First-principles data

With r2SCAN, we obtain for Ta substituting for Y in YPdZn4 (space group F-43m) (1 in 4) a D(E) averaged from about 0.4 eV below to about 0.4 eV above EF of 0.396 states/eV per atom.

With WC, we obtain for a neutral Ru vacancy in Sr2RuCoO6 (space group C2/m) (40-atom cell) a D(E) averaged from about 0.4 eV below to about 0.4 eV above EF of 0.568 states/eV per atom, a DOS spin polarization near EF of -6.36 %, a net spin magnetic moment per cell of 17.15 μ_B and a largest atomic spin magnetic moment of 2.015 μ_B.

Calculations on a neutral Y vacancy (next to 5 Bi and 1 Se) in tetragonal Bi4 Se1 Y5 (space group #87) (simulation box of 30 atoms) with r2SCAN+SOC yield a D(E) averaged from about 0.4 eV below to about 0.4 eV above EF of 0.200 states/eV per atom.

Calculations on a neutral Zr vacancy (site 2 of 2) in triclinic N4 Ti1 Zr3 (space group #2) (simulation box of 32 atoms) with r2SCAN+D3(BJ)-ATM yield a D(E) averaged from about 0.4 eV below to about 0.4 eV above EF of 0.300 states/eV per atom.

With PBEsol, we obtain for a neutral Pd vacancy (site 2 of 5) in tetragonal Hf1 Mn1 Pd14 (space group #123) (simulation box of 32 atoms) a D(E) averaged from about 0.4 eV below to about 0.4 eV above EF of 1.077 states/eV per atom, a DOS spin polarization near EF of -0.07 %, a net spin magnetic moment per cell of 9.573 μ_B and a largest atomic spin magnetic moment of 3.897 μ_B.

With r2SCAN, we obtain for Ru7Rh5 (space group P-6m2) a D(E) averaged from about 0.4 eV below to about 0.4 eV above EF of 1.040 states/eV per atom.

With HISS, we obtain for neutral interstitial B in monoclinic Hf1 N6 Nb1 Ti4 (space group #6) (simulation box of 24 atoms) a D(E) averaged from about 0.4 eV below to about 0.4 eV above EF of 0.302 states/eV per atom.

Calculations on a neutral Te-on-S antisite (site 4 of 5) in Hf2Zr2S5Te3 (space group P1) (24-atom cell) with r2SCAN+D3(BJ) yield a D(E) averaged from about 0.4 eV below to about 0.4 eV above EF of 0.159 states/eV per atom.

Calculations on tetragonal Ga2 Pd7 Sc1 (space group #139) with r2SCAN yield a D(E) averaged from about 0.4 eV below to about 0.4 eV above EF of 0.215 states/eV per atom.

With r2SCAN+D3(BJ), we obtain for Bi substituting for Te in 1T-silicon ditelluride (space group #164) (1 of 36 replaced) (remark: doubtful) a D(E) averaged from about 0.4 eV below to about 0.4 eV above EF of 0.364 states/eV per atom.

Calculations on orthorhombic Ba1 Ir2 Sn2 (space group #67) with vdW-DF-cx yield a D(E) averaged from about 0.4 eV below to about 0.4 eV above EF of 0.609 states/eV per atom.

With HISS, we obtain for Sn substituting for Ge (4-fold site) in orthorhombic Ag1 Ge3 La2 Zn4 (space group #21) (1 of 9 replaced) a D(E) averaged from about 0.4 eV below to about 0.4 eV above EF of 0.190 states/eV per atom.

With HSE06, we obtain for a neutral Pd vacancy (site 3 of 4) in Hf2MnPd9 (space group P4/mmm) (24-atom cell) a D(E) averaged from about 0.4 eV below to about 0.4 eV above EF of 0.225 states/eV per atom, a DOS spin polarization near EF of 0.18 %, a net spin magnetic moment per cell of 9.271 μ_B and a largest atomic spin magnetic moment of 4.551 μ_B.

With rev-vdW-DF2, we obtain for Ta substituting for Ca in tetragonal Ca6 Se8 Y1 (space group #139) (1 of 12 replaced) a D(E) averaged from about 0.4 eV below to about 0.4 eV above EF of 0.243 states/eV per atom.

With PBEsol, we obtain for Sn substituting for In in monoclinic In2 Mg5 Zn1 (space group #12) (1 of 8 replaced) a D(E) averaged from about 0.4 eV below to about 0.4 eV above EF of 0.377 states/eV per atom.

With rev-vdW-DF2, we obtain for Al substituting for Zn (6-fold site) in Ta6Zn7 (space group R-3m) (14.3% Al) a D(E) averaged from about 0.4 eV below to about 0.4 eV above EF of 0.476 states/eV per atom.

With r2SCAN, we obtain for Cd substituting for vanadium in spinel Mg2VO4 (1 of 4 replaced) a D(E) averaged from about 0.4 eV below to about 0.4 eV above EF of 0.139 states/eV per atom, a DOS spin polarization near EF of 96.12 %, a net spin magnetic moment per cell of 1 μ_B and a largest atomic spin magnetic moment of 0.444 μ_B.

With PBEsol, we obtain for Zr2GaC (space group R-3m) a D(E) averaged from about 0.4 eV below to about 0.4 eV above EF of 0.382 states/eV per atom.

Calculations on Si substituting for Ge (9-fold site) in orthorhombic Ca5 Ge3 H1 (space group #69) (1 of 12 replaced) with r2SCAN yield a D(E) averaged from about 0.4 eV below to about 0.4 eV above EF of 0.470 states/eV per atom.

With r2SCAN, we obtain for Si substituting for Al in Heusler TiCo2Al (space group Fm-3m) (1 in 8) a D(E) averaged from about 0.4 eV below to about 0.4 eV above EF of 0.331 states/eV per atom, a DOS spin polarization near EF of 88.41 %, a net spin magnetic moment per cell of 9 μ_B and a largest atomic spin magnetic moment of 0.878 μ_B.

Calculations on neutral interstitial B in orthorhombic Al5 Ge1 (space group #65) (simulation box of 36 atoms) with r2SCAN yield a D(E) averaged from about 0.4 eV below to about 0.4 eV above EF of 0.362 states/eV per atom.

Calculations on neutral interstitial Li in hexagonal Mo1 Te4 Ti1 (space group #187) (simulation box of 24 atoms) with rev-vdW-DF2 yield a D(E) averaged from about 0.4 eV below to about 0.4 eV above EF of 0.401 states/eV per atom.

Calculations on neutral Pt on the Ta site in orthorhombic Co4 Pt2 Ta1 Ti1 (space group #25) (simulation box of 32 atoms) with r2SCAN (remark: doubtful) yield a D(E) averaged from about 0.4 eV below to about 0.4 eV above EF of 0.642 states/eV per atom, a DOS spin polarization near EF of -70.18 %, a net spin magnetic moment per cell of 15.95 μ_B and a largest atomic spin magnetic moment of 1.586 μ_B.

With PBEsol, we obtain for a neutral Y vacancy (6-fold site) in rhombohedral B1 S3 Te4 Y8 (space group #166) (simulation box of 32 atoms) a D(E) averaged from about 0.4 eV below to about 0.4 eV above EF of 0.341 states/eV per atom.

Calculations on rhombohedral O9 Pb1 Ti8 (space group #160) (intermediate pair) with PBEsol yield a D(E) averaged from about 0.4 eV below to about 0.4 eV above EF of 0.306 states/eV per atom and a pair interaction energy (negative = attractive) of -0.740 eV.

With PBEsol, we obtain for Pt substituting for Rh in SrRhNiGa2 (space group I-4m2) (1 in 5) a D(E) averaged from about 0.4 eV below to about 0.4 eV above EF of 0.445 states/eV per atom.

Calculations on a neutral Ru vacancy (site 1 of 11) in Ru15Rh (space group Amm2) (48-atom cell) with HISS yield a D(E) averaged from about 0.4 eV below to about 0.4 eV above EF of 0.650 states/eV per atom.

Calculations on Au substituting for Cu in orthorhombic Cu1 Mg1 O2 (space group #67) (1 of 8 replaced) with BEEF-vdW yield a D(E) averaged from about 0.4 eV below to about 0.4 eV above EF of 0.258 states/eV per atom.

With r2SCAN+rVV10, we obtain for a neutral Ga vacancy in Nb4NiGa (space group P4/mcc) (24-atom cell) a D(E) averaged from about 0.4 eV below to about 0.4 eV above EF of 0.960 states/eV per atom.

Calculations on a neutral Sn vacancy (site 2 of 2) in orthorhombic Ag3 Ni3 Sn2 (space group #25) (simulation box of 32 atoms) with LDA yield a D(E) averaged from about 0.4 eV below to about 0.4 eV above EF of 0.669 states/eV per atom.

With r2SCAN+SOC, we obtain for Re substituting for Nb in NbIr3 (space group Pm-3m) (1 in 8) a D(E) averaged from about 0.4 eV below to about 0.4 eV above EF of 0.442 states/eV per atom.

Calculations on Sn substituting for Al (site 1 of 2) in triclinic Al3 Ba2 (space group #2) (1 of 18 replaced) with r2SCAN yield a D(E) averaged from about 0.4 eV below to about 0.4 eV above EF of 0.547 states/eV per atom.